Calculated properties

We ran r2SCAN+rVV10 on a surface Hf atom (bonded to 6 O, and to F of the adsorbate; 1.0 Å below the adsorbate-free surface's top heavy atom) beside reacted ClF3 (split into ClF (on O) and 2 × F (on Hf)) on bare monoclinic HfO2(001) (coverage 0.95 per nm²) (remark: the surface is metastable, as it has a lower form; other products may be lower) and found that its shortest bond length Hf-O is 2.02 Å, its longest bond length Hf-O is 2.59 Å and its bond length Hf-F (to the adsorbate) is 2.16 Å.